First-principles data

Calculations on tetragonal mercury thioindate (HgIn$_2$S$_4$) (space group I-4, #82) with r²SCAN yield an energy of formation of -0.6 eV per atom.
Calculations on orthorhombic In$_2$CO (space group Imma, #74) with MACE-MPA-0 (machine-learned potential) yield an energy of formation of 0.0 eV per atom.